First-principles data

Crystal, Symmetry, Case, Method, Theoretical band gap [eV]
triclinic In2Al2AsSb3, No. 1, "(010) surface, film thickness 6.6 Å", HSE06, 0.66
orthorhombic CrAsTe, No. 29, -, HSE06, 1.07